Formula  Symmetry  Theory  Remark  Largest atomic spin magnetic moment [μB]
H2InFeO4  Pm  AM05  not the ground state  3.743